Li2TaNbO6 (R-3), (11-20) surface, 5.2 Å film by DFT-PBE (remark: doubtful: the cells may differ in a second way, such as a distortion that only some of them made, so their differences needn't come from the stated change) => mean nearest-neighbour (NN) spacing 1.883 angstrom, smallest interatomic separation 1.782 angstrom
TiNbCN (P4/mmm), (110) surface plane, film 8.8 angstroms in thickness by DFT-PBE => mean nearest-neighbour (NN) spacing 2.091 angstrom, extent of the slab's atomic coordinates along the surface normal 6.795 angstrom, smallest interatomic separation 1.994 angstrom
NiRu (P4/mmm), (110) surface plane, film 7.2 angstroms in thickness by DFT-PBEsol => mean nearest-neighbour (NN) spacing 2.474 angstrom, extent of the slab's atomic coordinates along the surface normal 5.302 angstrom, smallest interatomic separation 2.460 angstrom
RuVO4 (Cmmm), (100) surface plane, film 6.5 angstroms in thickness by DFT-PBEsol => mean nearest-neighbour (NN) spacing 1.853 angstrom, extent of the slab's atomic coordinates along the surface normal 5.822 angstrom, smallest interatomic separation 1.773 angstrom
Re3Co, (10-10) film, ~9 Å thick, outermost Re replaced by W by DFT (LDA) => mean nearest-neighbour (NN) spacing 2.577 angstrom, thickness d from the bottommost to the topmost atom 7.418 angstrom, nearest-neighbour distance from a substitution site to the rest of the slab 2.548 angstrom
BiInSe3 (R3m), sheet, 1L nanosheet by PBE+D3(BJ) => mean nearest-neighbour (NN) spacing 2.798 angstrom, thickness d from the bottommost to the topmost atom 6.712 angstrom, lattice parameter along the a axis 4.045 angstrom
LiAuSn (P63/mmc), (10-10) surface, 8.2 Å film by DFT-PBE => mean nearest-neighbour (NN) spacing 2.830 angstrom, extent of the slab's atomic coordinates along the surface normal 6.931 angstrom, smallest interatomic separation 2.706 angstrom
WMoGeSi3 (Amm2), (010) surface plane, film 9.2 angstroms in thickness by DFT-PBE => mean nearest-neighbour (NN) spacing 2.548 angstrom, extent of the slab's atomic coordinates along the surface normal 7.419 angstrom, smallest interatomic separation 2.513 angstrom
LaPtGe (I41md), (110) surface, 7.5 Å film by DFT-PBEsol => mean nearest-neighbour (NN) spacing 2.643 angstrom, extent of the slab's atomic coordinates along the surface normal 5.989 angstrom, smallest interatomic separation 2.417 angstrom
LaFeSi (P4/nmm), (100) surface plane, film 8.1 angstroms in thickness by DFT-PBEsol (remark: doubtful) => mean nearest-neighbour (NN) spacing 2.431 angstrom, extent of the slab's atomic coordinates along the surface normal 6.555 angstrom, smallest interatomic separation 2.253 angstrom
RuIr (P4/mmm), (110) surface plane, film 9.6 angstroms in thickness by DFT-PBE => mean nearest-neighbour (NN) spacing 2.649 angstrom, extent of the slab's atomic coordinates along the surface normal 7.534 angstrom, smallest interatomic separation 2.625 angstrom
SiO2 (P21), (100) surface plane, film 8.7 angstroms in thickness by DFT-PBEsol => mean nearest-neighbour (NN) spacing 1.620 angstrom, extent of the slab's atomic coordinates along the surface normal 5.415 angstrom, smallest interatomic separation 1.594 angstrom
4H-SnS2, sheet, N = 3 layers by PBE+D3(BJ) => mean nearest-neighbour (NN) spacing 2.583 angstrom, thickness d from the bottommost to the topmost atom 14.66 angstrom, average layer spacing d_avg 5.846 angstrom
TiWNi4 (C2/m), (100) surface, 15.7 Å film by DFT-PBE => mean nearest-neighbour (NN) spacing 2.544 angstrom, extent of the slab's atomic coordinates along the surface normal 14.30 angstrom, smallest interatomic separation 2.533 angstrom
bcc Li, (110) surface plane, film 7.3 angstroms in thickness by DFT-PBE => mean nearest-neighbour (NN) spacing 2.891 angstrom, extent of the slab's atomic coordinates along the surface normal 4.650 angstrom, smallest interatomic separation 2.891 angstrom
TiMo2 (Fmmm), (001) surface plane, film 6.6 angstroms in thickness by DFT-PBEsol => mean nearest-neighbour (NN) spacing 2.649 angstrom, extent of the slab's atomic coordinates along the surface normal 4.284 angstrom, smallest interatomic separation 2.649 angstrom
Bi3SbSe3Te3 (Pm), sheet, N = 2 layers by PBE+D3(BJ) => mean nearest-neighbour (NN) spacing 2.933 angstrom, thickness d from the bottommost to the topmost atom 17.32 angstrom, average layer spacing d_avg 9.837 angstrom
TiAl4 (C2/m), (100) surface plane, film 10.8 angstroms in thickness by DFT-PBE => mean nearest-neighbour (NN) spacing 2.728 angstrom, extent of the slab's atomic coordinates along the surface normal 10.04 angstrom, smallest interatomic separation 2.665 angstrom
VN (P63/mmc), (11-20) surface, 5.5 Å film by DFT-PBE => mean nearest-neighbour (NN) spacing 1.924 angstrom, extent of the slab's atomic coordinates along the surface normal 3.990 angstrom, smallest interatomic separation 1.891 angstrom
Na2TaNbO6 (R-3), (11-20) surface plane, film 5.5 angstroms in thickness by DFT-PBEsol => mean nearest-neighbour (NN) spacing 1.947 angstrom, extent of the slab's atomic coordinates along the surface normal 4.665 angstrom, smallest interatomic separation 1.786 angstrom
Ga4AlSb5 (Imm2), (100) surface plane, film 8.8 angstroms in thickness by DFT (r2SCAN) => mean nearest-neighbour (NN) spacing 2.646 angstrom, extent of the slab's atomic coordinates along the surface normal 7.144 angstrom, smallest interatomic separation 2.629 angstrom
monoclinic CuF2, (010) surface plane, film 7.0 angstroms in thickness by DFT-PBEsol => mean nearest-neighbour (NN) spacing 1.890 angstrom, extent of the slab's atomic coordinates along the surface normal 6.694 angstrom, smallest interatomic separation 1.851 angstrom
Ga2SbAs (P4mm), sheet, N = 3 layers by PBE+D3(BJ) => mean nearest-neighbour (NN) spacing 2.659 angstrom, thickness d from the bottommost to the topmost atom 13.02 angstrom, average layer spacing d_avg 4.858 angstrom
Si5C3, sheet by DFT-PBE => mean nearest-neighbour (NN) spacing 1.862 angstrom, thickness d from the bottommost to the topmost atom 0.000 angstrom, lattice parameter along the a axis 6.596 angstrom, mean C–neighbor distance (3 nearest neighbors) 1.840 angstrom, mean Si–neighbor distance (3 nearest neighbors) 1.951 angstrom